We ran DFT-HSE06 on Si on Al's site next to a vacancy of N in wurtzite AlN [P63mc] (charge -1, spin 1/2, about Cs symmetry, nucleus: Al with 3 N at 1.93 to 1.95 Å, 2.71 Å from the atom with the most spin, mean of 2 alike) (remark: the isotropic part lacks core polarization) and found that its principal ²⁷Al hyperfine coupling of smallest magnitude is 290 MHz, its principal ²⁷Al hyperfine coupling of second-largest magnitude is 300 MHz and its largest-magnitude principal component of A(²⁷Al) is 351 MHz.